Computed values

Crystal	Symmetry	Case	Theory	Distance from the Cu atom to its nearest neighbour, N (charge +2) [Å]	Distance from the Cu atom to its nearest neighbour, N (charge +1) [Å]	Distance from the Cu atom to its nearest neighbour, C (charge 0) [Å]	Distance from the Cu atom to its nearest neighbour, C (charge -1) [Å]	Distance from the Cu atom to its nearest neighbour, N (charge -2) [Å]	Distance from the Cu atom to its nearest neighbour, C (charge -3) [Å]
Si2CN4	Aea2, #41	Cu in an interstitial position (Cu_{i})	DD-RSH-CAM	2.04	2.18	2.11	1.81	1.93	1.90